{"compound": "diamond cubic Si", "system": "point defect Zr_i, net spin 2 μB at charge +2 and 3 μB at charge +1", "method": "DFT-HSE06", "remark": "the spin is unsure; such values missed their lab check", "energy released on relaxing charge state +2 from the equilibrium geometry of charge state +1 to its own [eV]": 0.08, "Huang–Rhys factor on the q = +2 potential energy surface, starting from the q = +1 structure": 2.8, "effective harmonic phonon energy of the q = +2 potential energy curve in the +2/+1 configuration coordinate diagram [meV]": 27, "energy released on relaxing charge state +1 from the equilibrium geometry of charge state +2 to its own [eV]": 0.07, "Huang–Rhys factor on the q = +1 potential energy surface, starting from the q = +2 structure": 2.7, "effective harmonic phonon energy of the q = +1 potential energy curve in the +2/+1 configuration coordinate diagram [meV]": 28}
{"compound": "beta-Si3N4", "space_group": "P63/m, hexagonal", "system": "point defect C_i, net spin 1 μB at charge +1 and 2 μB at charge 0, in a metastable form at charge +1", "method": "DFT-r2SCAN", "remark": "a lower electronic state was found; such values missed their lab check", "energy released on relaxing charge state 0 from the equilibrium geometry of charge state +1 to its own [eV]": 2.68}
{"compound": "monoclinic HfO2", "space_group": "P21/c", "system": "Tc on Hf's site, net spin 0 μB at charge -3 and 1 μB at charge -4, in a metastable form at charge -3", "method": "HISS", "remark": "one charge is never the lowest (negative U); a lower electronic state was found; such values missed their lab check", "energy released on relaxing charge state -3 from the equilibrium geometry of charge state -4 to its own [eV]": 1.03, "Huang–Rhys factor on the q = -3 potential energy surface, starting from the q = -4 structure": 32, "effective harmonic phonon energy of the q = -3 potential energy curve in the -3/-4 configuration coordinate diagram [meV]": 26, "energy released on relaxing charge state -4 from the equilibrium geometry of charge state -3 to its own [eV]": 1.07, "Huang–Rhys factor on the q = -4 potential energy surface, starting from the q = -3 structure": 31, "effective harmonic phonon energy of the q = -4 potential energy curve in the -3/-4 configuration coordinate diagram [meV]": 28}
{"compound": "4H-SiC", "system": "Va_Si–Va_Si pair, on the quasi-cubic site of Si and the quasi-cubic site of Si, net spin 3 μB at charge -1 and 4 μB at charge -2", "method": "DFT-HSE06", "remark": "the same atoms are lower as another defect; the spin is unsure; the pair isn't bound at some charges; such values missed their lab check", "energy released on relaxing charge state -1 from the equilibrium geometry of charge state -2 to its own [eV]": 0.13}